{"compound": "Ni6La2Ca", "space_group": "No. 191", "method": "DFT-r2SCAN", "quadrupole coupling size (La) [MHz]": 50.6, "highest NQR line (La) [MHz]": 10.8, "field gradient Vzz (Ni) [×10²¹ V/m²]": -1.70, "field gradient's asymmetry (Ni)": 0.82, "quadrupole coupling size (Ni) [MHz]": 6.66, "highest NQR line (Ni) [MHz]": 3.69}
{"compound": "SnHgBrCl", "space_group": "No. 6", "method": "r²SCAN+rVV10", "hole mass (at 16° from c) [m_e]": 0.43, "hole mass (along b) [m_e]": 1.3, "hole mass (at 16° from the normal to the bc plane) [m_e]": 2.0}
{"compound": "ZnRh4ZrSc2", "space_group": "No. 166", "method": "DFT-r2SCAN", "absorption of a small sphere in water (400 to 700 nm) [μm²/μm³]": 16, "absorption of a small sphere in water (700 to 1350 nm) [μm²/μm³]": 5.8}
{"compound": "NaCuSO4F", "space_group": "No. 15", "method": "DFT-r2SCAN", "mean electron mass [electron masses]": 34.00}